Computed values

1. gaseous B(OH)3, name: trihydroxyborane: binary-encounter-Bethe (BEB) theory on G0W0 levels//ωB97X-D3(BJ) (remark: not checked against measurements) total electron-impact ionization cross section at 200 eV 6.35 Å², total electron-impact ionization cross section at 500 eV 3.98 Å², total electron-impact ionization cross section at 1000 eV 2.48 Å²
2. gaseous Sn(OH)4, name: tetrahydroxotin: binary-encounter-Bethe (BEB) theory on G0W0 levels//ωB97X-D3(BJ) (remark: not checked against measurements) total electron-impact ionization cross section at 200 eV 9.45 Å², total electron-impact ionization cross section at 500 eV 5.82 Å², total electron-impact ionization cross section at 1000 eV 3.60 Å²
3. gaseous TaOF3, name: trifluorooxotantalum: binary-encounter-Bethe (BEB) theory on G0W0 levels//ωB97X-D3(BJ) (remark: not checked against measurements) total electron-impact ionization cross section at 200 eV 7.93 Å², total electron-impact ionization cross section at 500 eV 5.20 Å², total electron-impact ionization cross section at 1000 eV 3.30 Å²
4. gaseous CaF2, name: calcium difluoride: binary-encounter-Bethe (BEB) theory on G0W0 levels//ωB97X-D3(BJ) (remark: not checked against measurements) total electron-impact ionization cross section at 200 eV 4.82 Å², total electron-impact ionization cross section at 500 eV 3.07 Å², total electron-impact ionization cross section at 1000 eV 1.92 Å²